Calculated properties

Q: What does LDA give for Sr2NaO6I in No. 225?
A: The calculated band gap is 2.18 eV.

Q: What does r2SCAN+D3(BJ) give for InTlCl4Br2 in No. 1?
A: The calculated band gap is 2.37 eV.